First-principles data

We ran DFT-r2SCAN on La$_3$Ni$_3$Al$_2$ [Pnma] and found that its plasma frequency is 2.01 eV, its root mean square (RMS) electron velocity on the Fermi surface is 2.13 ×10⁵ m/s, its product of resistivity and mean free path is 27.5 ×10⁻¹⁶ Ω m², its ħω_p,min is 1.81 eV, its highest plasma frequency ω$_p$ in any direction is 2.31 eV and its ρλ product along the best axis is 22.5 ×10⁻¹⁶ Ω m².
We ran DFT-r2SCAN on Nb$_5$In [P4/mmm] and found that its plasma frequency is 4.48 eV, its root mean square (RMS) electron velocity on the Fermi surface is 4.36 ×10⁵ m/s, its product of resistivity and mean free path is 11.4 ×10⁻¹⁶ Ω m², its ħω_p,min is 3.47 eV, its highest plasma frequency ω$_p$ in any direction is 4.91 eV and its ρλ product along the best axis is 9.73 ×10⁻¹⁶ Ω m².
We ran DFT-r2SCAN on YTiAu$_4$ [P4/mmm] and found that its plasma frequency is 2.97 eV, its root mean square (RMS) electron velocity on the Fermi surface is 3.98 ×10⁵ m/s, its product of resistivity and mean free path is 24.7 ×10⁻¹⁶ Ω m², its ħω_p,min is 1.80 eV, its highest plasma frequency ω$_p$ in any direction is 3.40 eV and its ρλ product along the best axis is 19.4 ×10⁻¹⁶ Ω m².
When Zr$_2$NiAl$_3$ [R$\bar{3}$m] is calculated with DFT-r2SCAN, the plasma frequency is 1.98 eV, the root mean square (RMS) electron velocity on the Fermi surface is 3.21 ×10⁵ m/s, the product of resistivity and mean free path is 42.9 ×10⁻¹⁶ Ω m², the ħω_p,min is 1.71 eV, the highest plasma frequency ω$_p$ in any direction is 2.10 eV and the ρλ product along the best axis is 38.7 ×10⁻¹⁶ Ω m².
When Ca$_3$EuMn$_2$O$_8$ [P4mm] is calculated with r2SCAN+U, the plasma frequency is 2.50 eV, the root mean square (RMS) electron velocity on the Fermi surface is 2.24 ×10⁵ m/s, the product of resistivity and mean free path is 42.7 ×10⁻¹⁶ Ω m², the ħω_p,min is 0.03 eV, the highest plasma frequency ω$_p$ in any direction is 3.06 eV and the ρλ product along the best axis is 28.5 ×10⁻¹⁶ Ω m².
When Zr$_2$CoCuGe$_2$ [P3m1] is calculated with DFT-r2SCAN, the plasma frequency is 0.95 eV, the root mean square (RMS) electron velocity on the Fermi surface is 2.25 ×10⁵ m/s, the product of resistivity and mean free path is 186 ×10⁻¹⁶ Ω m², the ħω_p,min is 0.60 eV, the highest plasma frequency ω$_p$ in any direction is 1.08 eV and the ρλ product along the best axis is 166 ×10⁻¹⁶ Ω m².
We ran DFT-r2SCAN on Ca$_3$Au$_8$Sn [R3m] and found that its plasma frequency is 3.04 eV, its root mean square (RMS) electron velocity on the Fermi surface is 5.32 ×10⁵ m/s, its product of resistivity and mean free path is 29.7 ×10⁻¹⁶ Ω m², its ħω_p,min is 2.93 eV, its highest plasma frequency ω$_p$ in any direction is 3.25 eV and its ρλ product along the best axis is 25.9 ×10⁻¹⁶ Ω m².
We ran DFT-r2SCAN on Sr$_2$Pd$_3$ [Immm] and found that its plasma frequency is 3.03 eV, its root mean square (RMS) electron velocity on the Fermi surface is 5.02 ×10⁵ m/s, its product of resistivity and mean free path is 29.5 ×10⁻¹⁶ Ω m², its ħω_p,min is 2.59 eV, its highest plasma frequency ω$_p$ in any direction is 3.24 eV and its ρλ product along the best axis is 24.5 ×10⁻¹⁶ Ω m².
When FeCoRhIr [Pmmm] is calculated with DFT-r2SCAN, the plasma frequency is 3.72 eV, the root mean square (RMS) electron velocity on the Fermi surface is 3.43 ×10⁵ m/s, the product of resistivity and mean free path is 13.8 ×10⁻¹⁶ Ω m², the ħω_p,min is 3.50 eV, the highest plasma frequency ω$_p$ in any direction is 3.96 eV and the ρλ product along the best axis is 11.7 ×10⁻¹⁶ Ω m².
When Sc$_2$VRu$_5$Si$_2$ [P4/mbm] is calculated with DFT-r2SCAN, the plasma frequency is 2.33 eV, the root mean square (RMS) electron velocity on the Fermi surface is 2.54 ×10⁵ m/s, the product of resistivity and mean free path is 26.1 ×10⁻¹⁶ Ω m², the ħω_p,min is 1.72 eV, the highest plasma frequency ω$_p$ in any direction is 3.22 eV and the ρλ product along the best axis is 14.2 ×10⁻¹⁶ Ω m².
We ran r2SCAN+rVV10 on Rb$_3$YTh$_2$Te$_6$ [C2/m] and found that its plasma frequency is 2.32 eV, its root mean square (RMS) electron velocity on the Fermi surface is 3.75 ×10⁵ m/s, its product of resistivity and mean free path is 35.0 ×10⁻¹⁶ Ω m², its ħω_p,min is 1.24 eV, its highest plasma frequency ω$_p$ in any direction is 2.70 eV and its ρλ product along the best axis is 25.9 ×10⁻¹⁶ Ω m².
We ran DFT-r2SCAN on AgCu$_5$S$_4$ [Pmmn] and found that its plasma frequency is 2.84 eV, its root mean square (RMS) electron velocity on the Fermi surface is 3.68 ×10⁵ m/s, its product of resistivity and mean free path is 23.0 ×10⁻¹⁶ Ω m², its ħω_p,min is 1.31 eV, its highest plasma frequency ω$_p$ in any direction is 4.53 eV and its ρλ product along the best axis is 9.13 ×10⁻¹⁶ Ω m².
We ran DFT-r2SCAN on Sr$_3$GaSn$_2$ [Pnma] and found that its plasma frequency is 1.81 eV, its root mean square (RMS) electron velocity on the Fermi surface is 2.84 ×10⁵ m/s, its product of resistivity and mean free path is 46.7 ×10⁻¹⁶ Ω m², its ħω_p,min is 0.73 eV, its highest plasma frequency ω$_p$ in any direction is 2.93 eV and its ρλ product along the best axis is 19.3 ×10⁻¹⁶ Ω m².
We ran DFT-r2SCAN on Ta$_2$Ga$_5$ [P4/mbm] and found that its plasma frequency is 3.47 eV, its root mean square (RMS) electron velocity on the Fermi surface is 4.82 ×10⁵ m/s, its product of resistivity and mean free path is 20.7 ×10⁻¹⁶ Ω m², its ħω_p,min is 3.37 eV, its highest plasma frequency ω$_p$ in any direction is 3.67 eV and its ρλ product along the best axis is 20.5 ×10⁻¹⁶ Ω m².
We ran DFT-r2SCAN on Hf$_3$S [Cmcm] and found that its plasma frequency is 3.12 eV, its root mean square (RMS) electron velocity on the Fermi surface is 3.40 ×10⁵ m/s, its product of resistivity and mean free path is 18.5 ×10⁻¹⁶ Ω m², its ħω_p,min is 2.69 eV, its highest plasma frequency ω$_p$ in any direction is 3.54 eV and its ρλ product along the best axis is 14.5 ×10⁻¹⁶ Ω m².
When La$_4$COS$_2$ [P2/m] is calculated with DFT-r2SCAN, the plasma frequency is 3.56 eV, the root mean square (RMS) electron velocity on the Fermi surface is 5.20 ×10⁵ m/s, the product of resistivity and mean free path is 21.5 ×10⁻¹⁶ Ω m², the ħω_p,min is 3.37 eV, the highest plasma frequency ω$_p$ in any direction is 3.85 eV and the ρλ product along the best axis is 18.7 ×10⁻¹⁶ Ω m².